Formula & Case & Functional & Remark & pre-reactive complex energy relative to the separated reactants (free molecule and empty glass) [eV] \\
\hline
amorphous GeSe2 network & reaction Ge-Se + HCl → Ge-Cl + H-Se of one molecule with one Ge-Se bond, at one 2.5 Å bond picked for a low transition state, with the attacked Ge bonded to 3 Se, and the leaving Se to 2 Ge at an angle of 93° to the bond & rev-vdW-DF2 on r2SCAN+rVV10 geometries & not checked against measurements; a learned potential made the glass & -0.43 \\
a-SiO_x with x = 1.75 (simulation cell: Si40O70) & reaction Si-Si + H2 → Si-H + H-Si of one molecule with one Si-Si bond, at one 2.33 Å bond picked for a low transition state and as typical, with the attacked Si bonded to 3 O and 1 Si, and the leaving Si to 2 O and 2 Si at angles of 103°, 113° and 114° to the bond & r2SCAN+rVV10 & not checked against measurements; the glass is a bond-switching model & -0.10 \\
amorphous hydrogenated carbon (a-C:H) containing 36 at.% hydrogen (C96H54 model) & reaction C=C + NH3 → C(NH2)-CH of one molecule with one C=C bond, at one 1.35 Å bond picked for a low transition state and for a low product, with the attacked C bonded to 1 H and 2 C, and the double bond's other C to 1 H and 2 C at angles of 118° and 126° to the bond & PBE0-D3(BJ) on r2SCAN+rVV10 geometries & not checked against measurements; the glass is a bond-switching model & -0.41 \\